Calculated properties

Crystal  Symmetry  Method  ΔH_f [eV per atom]
YAlCl6  C2  r2SCAN+D3(BJ)  -2.23